DFT results

LAK on r2SCAN geometries run on amorphous InGaO_x (In/Ga = 1/1), In atom (neighbours O at 2.15, 2.15, 2.16, 2.19, 2.25 and 2.27 Å; nearest metal Ga at 3.24 Å; 3.62 Å from the defect) at an O vacancy holding one H (charge 0; as H on metal; the missing O was bonded to 3 In and 1 Ga; nearest metals In at 1.6 Å, Ga at 2.2 Å, In at 2.3 Å, In at 3.3 Å and Ga at 3.6 Å) (remark: a learned potential made the glass; this form is never the stable one in HSE06) finished: net s spin on the atom (in its PAW sphere) = 0.001 electrons, net p spin on the atom (in its PAW sphere) = 0.001 electrons, net d spin on the atom (in its PAW sphere) = 0.001 electrons